DFT results

With GGA-PBEsol, we obtain for Sb incorporated on the Ge sublattice (Sb_Ge) (site 2 of 2) in Si4CGe3 (Amm2) (1-in-12 replacement) a density of states within about 0.4 eV of the Fermi level of 0.155 states/eV per atom.

With GGA-PBEsol, we obtain for ordered Al0.5Ga1.5NP (P3m1) a density of states within about 0.4 eV of the Fermi level of 0.080 states/eV per atom, a shear modulus (Hill average) of 53.17 GPa, a Young's modulus (Hill average) of 137.5 GPa, an elastic constant C11 of 170.6 GPa, an elastic constant C12 of 81.59 GPa and an elastic constant C13 of 61.63 GPa.

Calculations on a sheet of HfSSe (P2/m) (2 layers) with HSE06@PBE yield an electron affinity of 4.89 eV.

With GGA-PBE, we obtain for Nb substituting for Ta in KTaO3 (Pm-3m) (1 in 8) (remark: doubtful: it includes the strain energy of another functional's geometry) a substitution energy of 0.55 eV.

Calculations on a neutral Mg-on-Be antisite (Mg_Be) (site 3 of 3) in Be3MgO4 (Cm) (32-atom supercell, referenced to the pure elements) with PET-OMat-S (machine-learned potential) yield a formation energy of 0.67 eV.

With GGA-PBE, we obtain for P incorporated on the Ge sublattice (P_Ge) (next to 1 Ge and 3 Sn) in SnSi2Ge3 (P3m1) (1-in-12 replacement) (remark: doubtful) a density of states within about 0.4 eV of the Fermi level of 0.169 states/eV per atom.

With r²SCAN+D3(BJ), we obtain for an isolated sheet of Sb6SSe4Te4 (Cm) (2 monolayers) (remark: doubtful) an ionization energy of 5.35 eV.

Calculations on the (010) surface plane of BiGaNi2 (Pmc2_1) (12.0 Å thick) with RPBE yield a computed band gap of 0.00 eV.